{"compound": "AgCu2Sn", "space_group": "P3m1", "method": "DFT-PBE", "unit-cell parameter a [angstrom]": 4.515, "lattice parameter c [angstrom]": 11.17, "density [g cm⁻³]": 8.930, "mean nearest-neighbour distance [angstrom]": 2.695}
{"compound": "Lu4GdPd2In4", "space_group": "Pbam", "method": "PBE+U", "unit-cell parameter a [angstrom]": 8.061, "lattice constant b [angstrom]": 18.08, "lattice parameter c [angstrom]": 3.587}
{"compound": "TiWCN", "space_group": "P3", "system": "at 5 GPa", "method": "DFT-PBE", "unit-cell parameter a [angstrom]": 5.118, "lattice parameter c [angstrom]": 5.681, "density [g cm⁻³]": 9.963, "mean nearest-neighbour distance [angstrom]": 2.034, "shortest center-to-vertex distance in the Ti coordination polyhedron [angstrom]": 2.123, "distance from Ti to its farthest first-shell neighbor [angstrom]": 2.154}
{"compound": "Hf2ZrSe4Te2", "space_group": "C2/m", "system": "+1.2% biaxial strain in the (100) plane", "method": "PBE+D3(BJ)", "unit-cell parameter a [angstrom]": 14.28, "lattice constant b [angstrom]": 3.815, "lattice parameter c [angstrom]": 9.119, "density [g cm⁻³]": 7.109, "mean nearest-neighbour distance [angstrom]": 2.711, "shortest center-to-vertex distance in the Hf coordination polyhedron [angstrom]": 2.655}
{"compound": "TiTa2NbC4", "space_group": "R3m", "system": "-2% biaxial strain in the (0001) plane", "method": "DFT-PBEsol", "unit-cell parameter a [angstrom]": 3.059, "lattice parameter c [angstrom]": 30.93, "density [g cm⁻³]": 10.94, "mean nearest-neighbour distance [angstrom]": 2.178, "shortest center-to-vertex distance in the Nb coordination polyhedron [angstrom]": 2.196, "distance from Nb to its farthest first-shell neighbor [angstrom]": 2.207}
{"compound": "layered perovskite Sr2MoO4", "method": "DFT-PBEsol", "unit-cell parameter a [angstrom]": 3.875, "lattice parameter c [angstrom]": 12.80, "density [g cm⁻³]": 5.790, "mean nearest-neighbour distance [angstrom]": 2.115, "shortest center-to-vertex distance in the Mo coordination polyhedron [angstrom]": 1.938, "distance from Mo to its farthest first-shell neighbor [angstrom]": 2.096, "experiment": "a = 3.92, c = 12.84 Å (K2MgF4 type)"}
{"compound": "Sr2TiSnO6", "space_group": "P4mm", "system": "+2.25% biaxial strain in the (001) plane", "method": "DFT (LDA)", "unit-cell parameter a [angstrom]": 5.679, "lattice parameter c [angstrom]": 3.910, "density [g cm⁻³]": 5.764, "mean nearest-neighbour distance [angstrom]": 2.097, "shortest center-to-vertex distance in the Sn coordination polyhedron [angstrom]": 1.952, "distance from Sn to its farthest first-shell neighbor [angstrom]": 2.055}
{"compound": "WNiSi", "space_group": "Amm2", "system": "at 3 GPa", "method": "DFT-PBEsol", "unit-cell parameter a [angstrom]": 7.574, "lattice constant b [angstrom]": 4.779, "lattice parameter c [angstrom]": 7.991, "density [g cm⁻³]": 12.43, "mean nearest-neighbour distance [angstrom]": 2.406, "shortest center-to-vertex distance in the Ni coordination polyhedron [angstrom]": 2.237}
{"compound": "SiPBr", "space_group": "Ima2", "system": "+1% uniaxial strain along [001]", "method": "PBE+D3(BJ)", "unit-cell parameter a [angstrom]": 5.751, "lattice constant b [angstrom]": 4.860, "lattice parameter c [angstrom]": 11.32, "density [g cm⁻³]": 2.917, "mean nearest-neighbour distance [angstrom]": 2.266, "shortest center-to-vertex distance in the P coordination polyhedron [angstrom]": 2.155}
{"compound": "BN", "space_group": "P-6m2", "method": "rVV10", "unit-cell parameter a [angstrom]": 2.516, "density [g cm⁻³]": 2.268, "mean nearest-neighbour distance [angstrom]": 1.453, "experiment": "a = 2.504, c = 6.674 Å (α-BN, graphite type); BN (cubic (borazon), F-43m): density = 3.45 g/cm³ (single crystal)"}
{"compound": "MgCdZn2O4", "space_group": "Amm2", "system": "+1.5% uniaxial strain along [010]", "method": "DFT-PBE", "unit-cell parameter a [angstrom]": 3.335, "lattice constant b [angstrom]": 8.114, "lattice parameter c [angstrom]": 8.347, "density [g cm⁻³]": 4.874, "mean nearest-neighbour distance [angstrom]": 2.016, "shortest center-to-vertex distance in the Cd coordination polyhedron [angstrom]": 2.151}
{"compound": "ZnCd2F2Br4", "space_group": "I4/mmm", "method": "DFT (r2SCAN)", "unit-cell parameter a [angstrom]": 7.943, "lattice parameter c [angstrom]": 8.519, "density [g cm⁻³]": 4.003, "mean nearest-neighbour distance [angstrom]": 2.335}